CaPd3 (P63/mmc) was studied in r2SCAN, where its total magnetic moment per atom equals 0.00 μB/atom.

Within r2SCAN, Ti$_3$Pr$_2$O$_9$ (P-3c1, no. 165) (remark: 4f moments left out) is found to have a total magnetic moment per atom of 0.00 μB/atom.

Within r2SCAN, B$_3$AsP$_2$ (Cmc2$_1$, no. 36) is found to have a total magnetic moment per atom of 0.00 μB/atom.

Ta$_3$BC$_2$ (Cmcm, no. 63) was studied in revTPSS, where its total magnetic moment per atom equals 0.00 μB/atom.

Within r2SCAN, RbTl2I3 (P-3m1) is found to have a total magnetic moment per atom of 0.00 μB/atom.

Within PBEsol, PaVO5 (Pbcm) is found to have a total magnetic moment per atom of 0.00 μB/atom.

Within r2SCAN, TaGeAs (P4/nmm, no. 129) is found to have a total magnetic moment per atom of 0.00 μB/atom.

Nb4V3Cr3Si2 (P-6m2) was studied in r2SCAN, where its total magnetic moment per atom equals 0.00 μB/atom.

Cs$_3$Mg$_3$CH$_3$Br$_8$ (Ama2, no. 40) was studied in r²SCAN+rVV10, where its total magnetic moment per atom equals 0.00 μB/atom.

B4As3P (I-42m) was studied in HSE06, where its total magnetic moment per atom equals 0.00 μB/atom.

Within r2SCAN, La2Pd3Ge5 (Ibam) is found to have a total magnetic moment per atom of 0.00 μB/atom.

Pb4Pt3Sn5O24 (P2) was studied in HSEsol, where its total magnetic moment per atom equals 0.00 μB/atom.